First-principles data

r2SCAN+rVV10 predicts that the etch step *Zn + *SH + HBr(g) → *Zn-Br + H2S(g) (HBr turning SH into H2S) on zinc-blende ZnS(110), with one H2S for each top Zn, a third of them split into SH and H (cell area 1.22 nm²) (remark: the reference surface relaxed to a lower form) has a Zn-Br distance in the product between the atoms that were meant to bond of 4.55 Å.